DFT results

compound, symmetry, functional, average bond length from P to its 3 closest atoms [Å], average bond length from Sb to its 3 closest atoms [Å]
Mg₄Na₄Sb₃P, "Cm, #8", r2SCAN, 2.588, 2.752